Relaxed structures from a DFT study of the reaction O-H* + O-ZnMe* → (O)2Zn* + CH4 (later ligand exchange; following O-H* + ZnMe2 → O-ZnMe* + CH4; the grafted Zn is bonded to one O and one OH of the surface) on hydroxylated wurtzite ZnO(0001), with 5.6 bridging OH per nm²

They can include metastable forms, forms that only their symmetry keeps from distorting, and reference structures, such as a clean host or a free molecule. Many lattices were held, and may come from another functional. Learned potentials proposed many of the starting structures, and made any amorphous part.

A slab (10 H, 54 O and 49 Zn atoms), relaxed in r2SCAN+rVV10 with the first 54 atoms held:
113
Lattice="11.174 0 0 -5.587 9.677 0 0 0 27.5" pbc="T T F"
H 0.863 1.576 6
H 6.45 1.576 6
H 0.863 4.802 6
H 6.45 4.802 6
H 0.863 8.027 6
H 6.45 8.027 6
O 0.86 1.577 6.964
O 6.447 1.577 6.964
O 3.672 3.197 6.997
O 9.259 3.197 6.997
O 0.86 4.803 6.964
O 6.447 4.803 6.964
O -1.915 6.423 6.997
O 3.672 6.423 6.997
O 0.86 8.028 6.964
O 6.447 8.029 6.964
O -1.915 9.648 6.997
O 3.672 9.648 6.997
Zn 4.475 1.585 7.592
Zn 10.062 1.585 7.592
Zn 1.898 3.19 7.626
Zn 7.486 3.19 7.626
Zn -1.112 4.81 7.592
Zn 4.475 4.81 7.592
Zn -3.688 6.416 7.626
Zn 1.898 6.416 7.626
Zn -1.112 8.036 7.592
Zn 4.475 8.036 7.592
Zn -3.688 9.642 7.626
Zn 1.898 9.642 7.626
O 4.606 1.587 9.586
O 10.193 1.587 9.586
O 1.752 3.179 9.559
O 7.339 3.179 9.559
O -0.981 4.812 9.586
O 4.606 4.812 9.586
O 1.752 6.405 9.559
O 7.339 6.405 9.559
O -0.981 8.038 9.586
O 4.606 8.038 9.586
O -3.836 9.63 9.559
O 1.752 9.63 9.559
Zn 3.638 3.2 10.166
Zn 9.225 3.2 10.166
Zn -1.949 6.425 10.166
Zn 3.638 6.425 10.166
Zn -1.949 9.651 10.166
Zn 3.638 9.651 10.166
Zn 0.864 1.565 10.272
Zn 6.451 1.565 10.272
Zn 0.864 4.791 10.272
Zn 6.451 4.79 10.272
Zn 0.864 8.016 10.272
Zn 6.451 8.016 10.272
O 3.619 3.159 12.124
O 9.176 3.228 12.144
O 3.543 6.41 12.145
O -1.974 9.632 12.147
O 3.677 9.654 12.095
O 0.89 1.574 12.214
O 6.479 1.605 12.22
O 6.443 4.777 12.221
O -1.999 6.457 12.194
O 0.854 7.991 12.236
O 6.45 8.002 12.206
O 0.904 4.799 12.264
Zn 10.157 1.613 12.7
Zn -1.013 4.824 12.696
Zn 4.532 4.796 12.722
Zn 4.549 8.004 12.71
Zn 1.83 9.63 12.748
Zn 4.572 1.568 12.774
Zn -1.016 8.074 12.825
Zn 1.827 3.156 12.925
Zn 7.293 6.39 12.934
Zn -3.812 9.614 12.897
Zn 7.371 3.21 12.986
Zn 1.769 6.427 13.041
O 10.155 1.675 14.628
O 4.448 4.781 14.632
O 4.524 7.974 14.63
O 4.636 1.484 14.701
O -1 4.908 14.67
O 2.013 9.602 14.654
O -3.865 9.552 14.85
O 1.862 3.086 14.922
O 7.286 6.341 14.937
O -0.993 8.062 14.852
O 7.415 3.222 15.007
Zn -2.017 6.475 15.026
O 1.703 6.452 15.135
Zn 3.825 9.664 15.278
Zn 6.565 1.468 15.395
Zn -1.836 3.268 15.382
Zn 0.809 4.687 15.442
Zn 3.681 6.393 15.388
Zn 0.733 1.519 15.518
Zn 3.767 3.127 15.457
Zn -2.002 9.663 15.451
Zn 6.251 7.962 15.59
Zn 0.84 8.328 15.632
Zn 6.101 4.656 15.777
O 10.944 0.007 16.684
O -0.23 3.366 16.706
O 5.266 6.391 16.738
O 6.253 0.172 16.896
O 5.033 3.292 16.958
O 3.374 0.417 17.393
Zn 5.017 1.485 17.456
H 10.731 0.037 17.622
H 2.517 0.788 17.628
H -0.314 3.459 17.66
H 5.131 6.285 17.685

A slab (10 H, 54 O and 49 Zn atoms), relaxed in r2SCAN+rVV10 with the first 54 atoms held:
113
Lattice="11.174 0 0 -5.587 9.677 0 0 0 27.5" pbc="T T F"
H 0.863 1.576 6
H 6.45 1.576 6
H 0.863 4.802 6
H 6.45 4.802 6
H 0.863 8.027 6
H 6.45 8.027 6
O 0.86 1.577 6.964
O 6.447 1.577 6.964
O 3.672 3.197 6.997
O 9.259 3.197 6.997
O 0.86 4.803 6.964
O 6.447 4.803 6.964
O -1.915 6.423 6.997
O 3.672 6.423 6.997
O 0.86 8.028 6.964
O 6.447 8.029 6.964
O -1.915 9.648 6.997
O 3.672 9.648 6.997
Zn 4.475 1.585 7.592
Zn 10.062 1.585 7.592
Zn 1.898 3.19 7.626
Zn 7.486 3.19 7.626
Zn -1.112 4.81 7.592
Zn 4.475 4.81 7.592
Zn -3.688 6.416 7.626
Zn 1.898 6.416 7.626
Zn -1.112 8.036 7.592
Zn 4.475 8.036 7.592
Zn -3.688 9.642 7.626
Zn 1.898 9.642 7.626
O 4.606 1.587 9.586
O 10.193 1.587 9.586
O 1.752 3.179 9.559
O 7.339 3.179 9.559
O -0.981 4.812 9.586
O 4.606 4.812 9.586
O 1.752 6.405 9.559
O 7.339 6.405 9.559
O -0.981 8.038 9.586
O 4.606 8.038 9.586
O -3.836 9.63 9.559
O 1.752 9.63 9.559
Zn 3.638 3.2 10.166
Zn 9.225 3.2 10.166
Zn -1.949 6.425 10.166
Zn 3.638 6.425 10.166
Zn -1.949 9.651 10.166
Zn 3.638 9.651 10.166
Zn 0.864 1.565 10.272
Zn 6.451 1.565 10.272
Zn 0.864 4.791 10.272
Zn 6.451 4.79 10.272
Zn 0.864 8.016 10.272
Zn 6.451 8.016 10.272
O 9.223 0.003 12.146
O 3.595 3.156 12.108
O 3.593 6.358 12.146
O -1.947 9.632 12.12
O 0.87 1.576 12.197
O 6.529 1.6 12.225
O 9.243 3.242 12.153
O 0.846 4.791 12.246
O 6.42 4.767 12.215
O -2.006 6.477 12.154
O 6.391 7.974 12.183
O 0.897 8.046 12.328
Zn 4.597 1.586 12.683
Zn 4.511 8.01 12.721
Zn 10.175 1.619 12.798
Zn 4.536 4.733 12.807
Zn -1.054 4.881 12.804
Zn -1.047 8.05 12.822
Zn -3.825 9.599 12.774
Zn 7.446 0.028 12.945
Zn 1.807 3.157 12.923
Zn 7.428 3.236 12.922
Zn 1.801 6.359 12.918
Zn 7.319 6.389 12.893
O 4.721 1.5 14.59
O 4.318 7.953 14.643
O 10.197 1.673 14.741
O 4.404 4.569 14.73
O -3.829 9.409 14.662
O -1.112 5.104 14.756
O 7.181 6.324 14.837
O 1.778 3.142 14.867
O 7.515 3.298 14.902
O -0.976 8.118 14.852
O 7.495 0.052 15.05
O 1.743 6.339 15.015
Zn 0.922 8.077 15.104
Zn 3.593 0.088 15.276
Zn 6.461 1.723 15.411
Zn -1.78 3.332 15.415
Zn 0.711 4.676 15.436
Zn 3.698 6.255 15.373
Zn -2.165 6.651 15.426
Zn 9.532 0.001 15.487
Zn 6.151 7.931 15.456
Zn 0.895 1.455 15.584
Zn 3.645 2.865 15.617
Zn 6.192 4.717 15.597
O 2.807 1.235 16.737
O 5.51 3.002 16.731
O 5.225 6.254 16.745
O 5.583 9.5 16.726
O -0.301 3.523 16.787
O -2.873 7.591 17.207
Zn -3.743 9.37 17.272
H -3.507 6.953 17.562
H 5.455 2.876 17.683
H -0.434 3.739 17.714
H 5.04 6.324 17.686

A slab (10 H, 54 O and 49 Zn atoms), relaxed in r2SCAN+rVV10 with the first 54 atoms held:
113
Lattice="11.174 0 0 -5.587 9.677 0 0 0 27.5" pbc="T T F"
H 0.863 1.576 6
H 6.45 1.576 6
H 0.863 4.802 6
H 6.45 4.802 6
H 0.863 8.027 6
H 6.45 8.027 6
O 0.86 1.577 6.964
O 6.447 1.577 6.964
O 3.672 3.197 6.997
O 9.259 3.197 6.997
O 0.86 4.803 6.964
O 6.447 4.803 6.964
O -1.915 6.423 6.997
O 3.672 6.423 6.997
O 0.86 8.028 6.964
O 6.447 8.029 6.964
O -1.915 9.648 6.997
O 3.672 9.648 6.997
Zn 4.475 1.585 7.592
Zn 10.062 1.585 7.592
Zn 1.898 3.19 7.626
Zn 7.486 3.19 7.626
Zn -1.112 4.81 7.592
Zn 4.475 4.81 7.592
Zn -3.688 6.416 7.626
Zn 1.898 6.416 7.626
Zn -1.112 8.036 7.592
Zn 4.475 8.036 7.592
Zn -3.688 9.642 7.626
Zn 1.898 9.642 7.626
O 4.606 1.587 9.586
O 10.193 1.587 9.586
O 1.752 3.179 9.559
O 7.339 3.179 9.559
O -0.981 4.812 9.586
O 4.606 4.812 9.586
O 1.752 6.405 9.559
O 7.339 6.405 9.559
O -0.981 8.038 9.586
O 4.606 8.038 9.586
O -3.836 9.63 9.559
O 1.752 9.63 9.559
Zn 3.638 3.2 10.166
Zn 9.225 3.2 10.166
Zn -1.949 6.425 10.166
Zn 3.638 6.425 10.166
Zn -1.949 9.651 10.166
Zn 3.638 9.651 10.166
Zn 0.864 1.565 10.272
Zn 6.451 1.565 10.272
Zn 0.864 4.791 10.272
Zn 6.451 4.79 10.272
Zn 0.864 8.016 10.272
Zn 6.451 8.016 10.272
O 3.616 3.16 12.126
O 9.173 3.229 12.142
O 3.542 6.412 12.147
O -1.973 9.633 12.146
O 3.676 9.659 12.096
O 0.888 1.575 12.217
O 6.478 1.606 12.221
O 6.441 4.778 12.221
O -2 6.461 12.19
O 0.856 7.992 12.236
O 6.447 8.001 12.205
O 0.905 4.801 12.263
Zn 10.155 1.618 12.705
Zn -1.014 4.825 12.689
Zn 4.532 4.798 12.722
Zn 4.545 8.007 12.711
Zn 4.571 1.57 12.775
Zn -1.014 8.075 12.824
Zn 1.829 9.633 12.752
Zn 1.825 3.159 12.93
Zn 7.294 6.39 12.932
Zn -3.811 9.612 12.889
Zn 7.371 3.212 12.988
Zn 1.768 6.427 13.044
O 10.153 1.691 14.635
O 4.443 4.783 14.632
O 4.52 7.983 14.633
O 4.63 1.488 14.703
O -1.005 4.915 14.657
O 2.012 9.608 14.658
O -3.861 9.543 14.841
O 1.849 3.089 14.932
O 7.284 6.342 14.933
O -0.992 8.066 14.851
O 7.411 3.226 15.009
Zn -2.019 6.48 15.022
O 1.7 6.452 15.137
Zn 3.824 9.675 15.283
Zn 6.561 1.473 15.399
Zn -1.843 3.284 15.394
Zn 3.679 6.399 15.386
Zn 0.741 1.508 15.492
Zn 3.758 3.13 15.46
Zn 0.793 4.695 15.458
Zn -2.002 9.664 15.453
Zn 6.25 7.959 15.587
Zn 0.839 8.332 15.634
Zn 6.096 4.656 15.777
O 10.951 0.022 16.679
O -0.263 3.426 16.728
O 5.269 6.392 16.735
O 6.249 0.175 16.898
O 5.027 3.291 16.959
O 3.369 0.415 17.395
Zn 5.01 1.484 17.46
H 10.744 0.074 17.618
H 2.512 0.786 17.627
H -0.358 3.55 17.677
H 5.134 6.292 17.683

A slab (10 H, 54 O and 49 Zn atoms), relaxed in r2SCAN+rVV10 with the first 54 atoms held:
113
Lattice="11.174 0 0 -5.587 9.677 0 0 0 27.5" pbc="T T F"
H 0.863 1.576 6
H 6.45 1.576 6
H 0.863 4.802 6
H 6.45 4.802 6
H 0.863 8.027 6
H 6.45 8.027 6
O 0.86 1.577 6.964
O 6.447 1.577 6.964
O 3.672 3.197 6.997
O 9.259 3.197 6.997
O 0.86 4.803 6.964
O 6.447 4.803 6.964
O -1.915 6.423 6.997
O 3.672 6.423 6.997
O 0.86 8.028 6.964
O 6.447 8.029 6.964
O -1.915 9.648 6.997
O 3.672 9.648 6.997
Zn 4.475 1.585 7.592
Zn 10.062 1.585 7.592
Zn 1.898 3.19 7.626
Zn 7.486 3.19 7.626
Zn -1.112 4.81 7.592
Zn 4.475 4.81 7.592
Zn -3.688 6.416 7.626
Zn 1.898 6.416 7.626
Zn -1.112 8.036 7.592
Zn 4.475 8.036 7.592
Zn -3.688 9.642 7.626
Zn 1.898 9.642 7.626
O 4.606 1.587 9.586
O 10.193 1.587 9.586
O 1.752 3.179 9.559
O 7.339 3.179 9.559
O -0.981 4.812 9.586
O 4.606 4.812 9.586
O 1.752 6.405 9.559
O 7.339 6.405 9.559
O -0.981 8.038 9.586
O 4.606 8.038 9.586
O -3.836 9.63 9.559
O 1.752 9.63 9.559
Zn 3.638 3.2 10.166
Zn 9.225 3.2 10.166
Zn -1.949 6.425 10.166
Zn 3.638 6.425 10.166
Zn -1.949 9.651 10.166
Zn 3.638 9.651 10.166
Zn 0.864 1.565 10.272
Zn 6.451 1.565 10.272
Zn 0.864 4.791 10.272
Zn 6.451 4.79 10.272
Zn 0.864 8.016 10.272
Zn 6.451 8.016 10.272
O 3.585 3.18 12.119
O -1.99 6.458 12.133
O -1.969 9.66 12.138
O 3.703 9.664 12.127
O 0.851 1.608 12.183
O 6.546 1.596 12.205
O 9.185 3.235 12.191
O 3.565 6.351 12.18
O 0.913 8.018 12.229
O 6.412 7.96 12.18
O 0.84 4.839 12.258
O 6.429 4.755 12.276
Zn 4.631 1.617 12.643
Zn -0.994 8.038 12.731
Zn 4.525 7.983 12.73
Zn -3.884 9.62 12.734
Zn 10.165 1.629 12.819
Zn 4.522 4.747 12.83
Zn -1.06 4.861 12.811
Zn 1.865 9.64 12.833
Zn 1.766 3.193 12.893
Zn 7.365 6.401 12.89
Zn 7.39 3.182 13.039
Zn 1.766 6.417 13.029
O 4.778 1.591 14.562
O 4.495 7.893 14.665
O -0.949 8.163 14.678
O -3.92 9.522 14.652
O -0.919 1.696 14.76
O 1.728 3.181 14.838
O 4.441 4.564 14.811
O -1.136 5.043 14.772
O 2.06 9.647 14.764
Zn 3.54 0.114 14.914
O 7.331 6.421 14.86
O 7.386 3.191 15.132
O 1.721 6.436 15.123
Zn 3.918 9.663 15.297
Zn 6.298 4.849 15.439
Zn 3.692 6.292 15.421
Zn -1.984 6.693 15.447
Zn 6.485 1.391 15.545
Zn 3.575 2.879 15.457
Zn -1.799 3.289 15.459
Zn 0.704 4.725 15.465
Zn 6.29 7.994 15.517
Zn 0.853 8.259 15.554
Zn 0.978 1.471 15.721
O 2.97 1.356 16.656
O 5.335 6.213 16.744
O 5.477 9.557 16.684
O -0.261 3.501 16.818
O 5.999 0.003 16.897
O -2.114 7.781 17.177
Zn 4.172 0.004 17.276
H 5.34 9.519 17.635
H -0.393 3.759 17.735
H 5.232 6.093 17.693
H -2.823 7.539 17.782
